Simulation summary

formula  symmetry  system  functional  remark  substitution energy E_sub [eV]
SiC  P3m1  B substituting for C (site 5 of 5), 1 in 20  r2SCAN meta-GGA  doubtful  2.35
GeSb₄STe₆  P3̄m1  lead at the antimony position (next to 6 Te), substituted fraction x = 1/12  r2SCAN+rVV10  -  -0.40